DFT results

Calculations on the gas-phase reaction Rh(EtCp)(cod) → Rh(EtCp) + cod (cod: 1,5-cyclooctadiene) with r²SCAN+rVV10//PBE0-D3(BJ) (remark: not checked against measurements) yield a molar reaction enthalpy at 298 K of 395.5 kJ/mol. Calculations on the gas-phase reaction Al(C2H5)Cl2 → AlCl2 + C2H5 with r²SCAN+rVV10//PBE0-D3(BJ) (remark: not checked against measurements) yield a molar reaction enthalpy at 298 K of 296.5 kJ/mol. Calculations on the gas-phase reaction Co(tmeda)Cl2 → Co(tmeda)Cl + Cl (tmeda: tetramethylethylenediamine) with PBE0-D3(BJ) (remark: not checked against measurements) yield a molar reaction enthalpy at 298 K of 423.4 kJ/mol and a ΔrS at 298 K, 1 bar of 141 J/(mol K). Calculations on the gas-phase reaction P(NHtBu)3 → P(NH2)(NHtBu)2 + Me2C=CH2 with CCSD(T)//PBE0-D3(BJ) (remark: not checked against measurements) yield an enthalpy change of the reaction at 298 K of 64.6 kJ/mol. Calculations on the gas-phase reaction MoH2Cp2 + Si(OSiH3)3 → MoHCp2 + SiH(OSiH3)3 (second reactant: a molecular model of an E′ centre, which is a threefold Si with an unpaired electron; surface modeled: silica) with PW6B95-D3(BJ)//ωB97X-D3(BJ) (remark: not checked against measurements) yield a ΔH of reaction at 298 K of -127.2 kJ/mol. Calculations on the gas-phase reaction Si2H6 + NH3 → SiH3(NH2) + SiH4 with ωB97M-V//PBE0-D3(BJ) (remark: not checked against measurements) yield an enthalpy change of the reaction at 298 K of -48.3 kJ/mol, a ΔG (298 K, 1 bar) of -49 kJ/mol, a ΔG (500 K, 1 bar) of -49 kJ/mol and a ΔG (700 K, 1 bar) of -50 kJ/mol. With r²SCAN+rVV10//PBE0-D3(BJ), we obtain for the gas-phase reaction BHF2 → BF + HF (remark: not checked against measurements) a molar reaction enthalpy at 298 K of 385.6 kJ/mol. With r²SCAN-D4//ωB97X-D3(BJ), we obtain for the bimolecular gas-phase insertion step SiF2 + TaBr5 → Ta(SiBrF2)Br4 (remark: the same calculation in ωB97M-V missed its lab check on transition metals' reaction enthalpies) a ΔH of reaction at 298 K of -122.7 kJ/mol. With rev-vdW-DF2//PBE0-D3(BJ), we obtain for the gas-phase reaction Hf(N(CH3)2)3Cp → HfH(N(CH3)2)2Cp + CH3NCH2 (remark: not checked against measurements) a molar reaction enthalpy at 298 K of 173.0 kJ/mol. With ωB97M-V//ωB97X-D3(BJ), we obtain for the gas-phase abstraction Mo(PhEt)2 + H → Mo(cyclo[C(CHCH3)CHCHCHCHCH])(PhEt) + H2 (PhEt: ethylbenzene) (remark: this method missed its lab check on transition metals' reaction enthalpies) a ΔH of reaction at 298 K of -62.3 kJ/mol, a ΔG of reaction at 100 °C and 1 bar of -75.1 kJ/mol, a ΔG of reaction at 200 °C and 1 bar of -78.9 kJ/mol, a ΔG of reaction at 300 °C and 1 bar of -82.8 kJ/mol and a ΔG of reaction at 400 °C and 1 bar of -86.8 kJ/mol. Calculations on the gas-phase reaction Al(CH3CH(CH2)CH3)2(hfac) → Al(CH3CH(CH2)CH3)(CH3CHCH2)(hfac) + CH3 (hfac: hexafluoroacetylacetonate) with ωB97M-V//PBE0-D3(BJ) (remark: not checked against measurements) yield a molar reaction enthalpy at 298 K of 265.5 kJ/mol. With PBE0-D3(BJ)//ωB97X-D3(BJ), we obtain for the gas-phase silylation reaction Si(OCH3)4 + Si2H6 → CH3OSi(OCH3)(SiH3)OCH3 + SiH3OCH3 (remark: not checked against measurements) a ΔH of reaction at 298 K of 46.4 kJ/mol.